{"formula": "gaseous AlMe3(NHMe2)", "case": "name: (dimethylamine)trimethylaluminium", "xc": "binary-encounter-Bethe (BEB) theory on G0W0 levels//ωB97X-D3(BJ)", "remark": "not checked against measurements", "electron-impact ionization rate coefficient (Maxwellian electrons, kT = 2 eV) [m³/s]": 6.4e-16, "electron-impact ionization rate coefficient (Maxwellian electrons, kT = 3 eV) [m³/s]": 5e-15, "electron-impact ionization rate coefficient (Maxwellian electrons, kT = 5 eV) [m³/s]": 3.2e-14, "electron-impact ionization rate coefficient (Maxwellian electrons, kT = 10 eV) [m³/s]": 1.6e-13}
{"formula": "cubic O3Y2", "case": "Si(Y)–V(O) center, charge 0, spin 1/2, on the Y site with 6 O at a mean 2.28 Å, about C1 symmetry, nucleus: Si with 2 O at 1.68 to 1.69 Å, part of the defect and with the most spin", "xc": "DFT-HSE06", "remark": "this charge is never the stable one", "net spin on the atom (in its Voronoi cell) [electrons]": 0.420, "net p spin on the atom (in its PAW sphere) [electrons]": 0.122, "net d spin on the atom (in its PAW sphere) [electrons]": 0.010}